compound & system & functional & remark & log10 of the Cu(111)/SiOCH uptake rate ratio at 150 °C & log10 of the Cu(111)/SiOCH uptake rate ratio at 250 °C & log10 of the Cu(111)/SiOCH uptake rate ratio at 350 °C \\
\hline
uncovered Cu(111) compared with a SiOCH surrogate, methylated amorphous SiO2 carrying 2.8 Si-bound CH3 and 1.4 OH per nm² & initial uptake of bis(cyclopentadienyl)cobalt after the inhibitor (dimethylamino)trimethylsilane (100 Pa; a layer with a one-molecule gap in each cell wherever it stays, which leaves SiOCH with none), precursor pressure of 10 Pa & transition-state theory on rev-vdW-DF2//r2SCAN+rVV10 (no better than guessing on published processes) & this method missed its lab check on sticking probabilities; first steps on ideal surfaces, not a film's selectivity; one patch of a glass that a learned potential made; the slab may have a lower form; this approach missed its lab check on selectivity; uptake on Cu(111) may be too high & 10.5 & 7.4 & 5.4 \\